Computed values

Formula & Space group & Case & Theory & Surface formation energy [J m-2] \\
\hline
(102)-oriented Li3Zn2Be2Al3S10 surface & P1 & - & r²SCAN & 0.40 \\
(13-2)-oriented TmCu3I3Cl3 surface & C2/m & - & r²SCAN & 0.18 \\
YAl(BO3)2 & R-3 & (10-14) surface & r²SCAN & 0.90 \\
(001)-oriented Cs2Ba4CuZn4Ge4Si25 surface & I-4 & - & r²SCAN & 0.92 \\
(221)-oriented Na2Zn3O2Se2 surface & C2/c & - & r²SCAN & 0.44 \\
(001)-oriented LiCu5P2S8 surface & Pm & - & r²SCAN & 0.30 \\
(001)-oriented Ni5Cu12O surface & P-4m2 & - & r²SCAN & 0.17 \\
PdBi & Cmc21 & (110) surface & r²SCAN & 0.59 \\
LiBaSr2Mg2CuP4 & P3 & (11-23) surface & r²SCAN & 0.71 \\
(0001)-oriented Mg3BeGa5 surface & P321 & - & r²SCAN & 0.91 \\
(10-11)-oriented Zr4SnB2N2 surface & P-6m2 & - & PBEsol & 2.01 \\
BaNbF7 & Pa-3 & (100) surface & r²SCAN & 0.47 \\